Co1 Ni1 Si4 in R-3m, +2% biaxial strain in the (0001) plane / PBEsol / N(E) within ~0.2 eV of EF: 0.193 states/eV per atom / E(ε) − E(0): 11.22 meV atom⁻¹ / average in-plane normal stress (+ tensile, − compressive): 6.878 GPa
SbTe in P-3m1 / LDA / elastic stiffness constant C44: 43.93 GPa